Computed values

When Ni2PtGa in P4/mmm is calculated with r2SCAN, the density is 12.70 g/cm³, the energy above competing phases is -16 meV/atom, the cohesive energy is 4.85 eV/atom and the states at Fermi level is 0.46 per eV per atom.

We ran AFQMC on cohesion (with the RPA's size correction) on In2SiTe in I-42d and found that its cohesive energy by AFQMC is 3.21 eV per atom and its share of the cohesive energy that comes from correlation is 44.9 %.